At the DFT-r2SCAN level, Fe3LaGe2 (#194) (ferromagnetic configuration) shows a unit-cell edge length a of 4.062 Å, a lattice parameter c of 14.48 Å, a crystal density of 7.249 g/cc and an average distance from each atom to its closest neighbor of 2.560 Å. According to rVV10, Fe2CrCSn (#123) (-1% isotropic strain within the (001) plane) has a magnetization M of 0.68 Bohr magnetons per atom.